Calculated properties

CH3CHOH(ads) on F-precovered Ru(0001) with an F areal density of 11.8 × 10^14 cm⁻², A = 1.02 nm² / r2SCAN+rVV10//rev-vdW-DF2 (remark: the same calculation in rev-vdW-DF2 missed its lab check on clean surfaces; includes a transfer of charge that depends on the cell, and is probably overstated; it binds differently on the clean surface) / change in adsorption energy from the clean surface (positive if weaker): -0.48 eV
TaCl4 adsorbed on Al-terminated Al3Ta(110) precovered with 4.3 I per nm², 1.4 nm² cell / optB88-vdW//rev-vdW-DF2 (remark: the same calculation in rev-vdW-DF2 missed its lab check on clean surfaces; the layer rearranges into a higher form than its reference, and a lower one may exist; an adsorbed state may be short-lived; the program warned about an electronic state) / change in adsorption energy from the clean surface (positive if weaker): 1.81 eV
SiH3SiH2 on Si-terminated CoSi2(111) pre-covered with 3.4 EtCp nm⁻², A = 1.49 nm² / r2SCAN+rVV10//rev-vdW-DF2 (remark: the same calculation in rev-vdW-DF2 missed its lab check on clean surfaces; a bond is so stretched that an adsorbate may be little more than its pieces; the layer has a lower arrangement that the search missed; the clean surface was searched harder than the layer; the clean surface's cell may differ in width) / change in adsorption energy from the clean surface (positive if weaker): 1.44 eV
NH2NH adsorbed on the (321) face of molybdenum with an existing adlayer of 1.8 acac/nm², 1.67 nm² cell, acac: acetylacetonate / RPBE//rev-vdW-DF2 (remark: the same calculation in rev-vdW-DF2 missed its lab check on clean surfaces; the layer has a lower arrangement that the search missed; the clean surface's cell may differ in width) / change in adsorption energy from the clean surface (positive if weaker): 0.34 eV
C2H5 on Ir(111) with 1.9 preadsorbed MeCp ligands per nm², A = 1.61 nm² / rev-vdW-DF2 (remark: this method missed its lab check on clean surfaces; the clean surface's cell may differ in width) / change in adsorption energy from the clean surface (positive if weaker): 0.08 eV
Al(CH3)2 on Al/Sc-terminated Al3Sc(111) with 2.5 Me-amd nm⁻² preadsorbed, 2.03 nm² cell, Me-amd: N,N'-dimethylacetamidinate / r2SCAN+rVV10//rev-vdW-DF2 (remark: the same calculation in rev-vdW-DF2 missed its lab check on clean surfaces; the clean surface's cell may differ in width) / change in adsorption energy from the clean surface (positive if weaker): -0.14 eV
AlH(CH3)2 on EtCp-precovered (3.0 nm⁻²) Al/Ni-terminated NiAl(110), A = 1.64 nm² / r2SCAN+rVV10//rev-vdW-DF2 (remark: the same calculation in rev-vdW-DF2 missed its lab check on clean surfaces; the clean surface's cell may differ in width) / change in adsorption energy from the clean surface (positive if weaker): 0.51 eV
SiHCl3* on Co/Si-terminated CoSi(100) bearing 1.3 pre-adsorbed N,N′-diisopropylacetamidinate (iPr-amd) ligands per nm², 1.56 nm² cell, iPr-amd: N,N'-diisopropylacetamidinate / RPBE//rev-vdW-DF2 (remark: the same calculation in rev-vdW-DF2 missed its lab check on clean surfaces; a pose with a barely broken bond is lower; an adsorbed state may be short-lived; it may split as it lands; the clean surface's cell may differ in width; it binds differently on the clean surface) / change in adsorption energy from the clean surface (positive if weaker): 1.01 eV
SiH3SiHSiH3* on Ni/Si-terminated NiSi(111) bearing 1.3 pre-adsorbed N,N′-diisopropylacetamidinate (iPr-amd) ligands per nm², 1.54 nm² cell, iPr-amd: N,N'-diisopropylacetamidinate / r2SCAN+rVV10//rev-vdW-DF2 (remark: the same calculation in rev-vdW-DF2 missed its lab check on clean surfaces; an adsorbed state may be short-lived; the clean surface's cell may differ in width) / change in adsorption energy from the clean surface (positive if weaker): 0.15 eV
SiH2Cl2 on Si-terminated IrSi(011) (cell axes b < a < c) pre-covered with 10.2 F/nm², A = 1.57 nm² / r2SCAN+rVV10//rev-vdW-DF2 (remark: the same calculation in rev-vdW-DF2 missed its lab check on clean surfaces; the surface itself rearranges; the layer rearranges into a lower form than its reference; an adsorbed state may be short-lived; it may split as it lands; the layer has a lower arrangement that the search missed; the search may have missed a lower arrangement of the layer; may include a further rebuilding of the surface; it binds differently on the clean surface) / change in adsorption energy from the clean surface (positive if weaker): 0.32 eV
CO2 on CO/Rh(211) at a precoverage of 9.4 CO/nm², A = 1.07 nm² / RPBE//rev-vdW-DF2 (remark: the same calculation in rev-vdW-DF2 missed its lab check on clean surfaces; it binds differently on the clean surface) / change in adsorption energy from the clean surface (positive if weaker): -0.16 eV
SiH3SiH2 on the Si-terminated (110) surface of Mo3Si precovered with 14.8 F/nm², A = 1.35 nm² / r2SCAN+rVV10//rev-vdW-DF2 (remark: the same calculation in rev-vdW-DF2 missed its lab check on clean surfaces; the surface itself rearranges; the layer rearranges into a higher form than its reference, and a lower one may exist; an adsorbate has partly split; the layer has a lower arrangement that the search missed; may include a further rebuilding of the surface) / change in adsorption energy from the clean surface (positive if weaker): 1.84 eV
Cu(dmap)2 adsorbed on Al-terminated θ-CuAl2(001) precovered with 10.9 O per nm², 1.83 nm² cell, dmap: 1-dimethylamino-2-propoxide / optB88-vdW//rev-vdW-DF2 (remark: the same calculation in rev-vdW-DF2 missed its lab check on clean surfaces; the surface itself rearranges; the layer rearranges into a higher form than its reference, and a lower one may exist; an adsorbed state may be short-lived; it may split as it lands; a bond is so stretched that an adsorbate may be little more than its pieces; the layer has a lower arrangement that the search missed; the clean surface was searched harder than the layer; it binds differently on the clean surface) / change in adsorption energy from the clean surface (positive if weaker): 0.58 eV
TiBr4 on the Al-terminated (110) surface of Al3Ti precovered with 7.1 Br/nm², A = 1.4 nm² / RPBE//rev-vdW-DF2 (remark: the same calculation in rev-vdW-DF2 missed its lab check on clean surfaces; the surface itself rearranges; the program warned about an electronic state; the layer has a lower arrangement that the search missed; may include a further rebuilding of the surface; it binds differently on the clean surface) / change in adsorption energy from the clean surface (positive if weaker): 1.26 eV
atomic H adsorbed on Al-terminated RuAl(100) precovered with 1.9 chd per nm², 1.61 nm² cell, chd: 1,3-cyclohexadiene / rev-vdW-DF2 (remark: this method missed its lab check on clean surfaces; the program warned about an electronic state; the clean surface's cell may differ in width) / change in adsorption energy from the clean surface (positive if weaker): -0.05 eV